crystal & symmetry & case & functional & calculated electronic band gap [eV] \\
\hline
Al$_{3}$PAs$_{2}$ & I-4m2 & - & r2SCAN & 1.80 \\
TaNiPt & C2/m & +3% biaxial strain parallel to (001) & r2SCAN & 0.00 \\